CuPt₂ScLa in I-4m2, no. 119; r²SCAN; electronic DOS at the Fermi energy 0.47 per eV per atom
Sr6Au2O in P21/c; r²SCAN; electronic DOS at the Fermi energy 0.64 per eV per atom
In₈Ir₄Sr in I4/mmm, no. 139; r²SCAN; electronic DOS at the Fermi energy 0.52 per eV per atom
SnAlZn₂Ba in I4mm, no. 107; r²SCAN; electronic DOS at the Fermi energy 0.34 per eV per atom
HfPd7P2 in I4/mmm; r²SCAN; electronic DOS at the Fermi energy 0.36 per eV per atom
MnCrB in C2/c, no. 15; r²SCAN; electronic DOS at the Fermi energy 0.39 per eV per atom
SnGa₃ in Cmcm, no. 63; r²SCAN; electronic DOS at the Fermi energy 0.42 per eV per atom
Ga₄Au₃CuLa₂ in P-4m2, no. 115; r²SCAN; electronic DOS at the Fermi energy 0.54 per eV per atom
Zn₂Cu₃Ta in P4/mmm, no. 123; r²SCAN; electronic DOS at the Fermi energy 0.37 per eV per atom
Fe₂YGeC in Cmcm, no. 63; r²SCAN; electronic DOS at the Fermi energy 0.26 per eV per atom
Sr2MnGeSe5 in Cmc21; r2SCAN+rVV10; electronic DOS at the Fermi energy 0.098 per eV per atom
Cu7Se2S2 in Cmmm; r²SCAN; electronic DOS at the Fermi energy 0.52 per eV per atom
SrRhIn2Al2 in Pmma; r²SCAN; electronic DOS at the Fermi energy 0.22 per eV per atom
La5In2Si in Pbam; r²SCAN; electronic DOS at the Fermi energy 0.79 per eV per atom
MgIrP in Pnma; r²SCAN; electronic DOS at the Fermi energy 0.26 per eV per atom
BaCuTe2Se4 in I-42m; r2SCAN+rVV10; electronic DOS at the Fermi energy 0.41 per eV per atom